First-principles data

r2SCAN gives Ba3PbBi4O12 [P1, no. 1] an atomic volume of 17 Å^3/atom.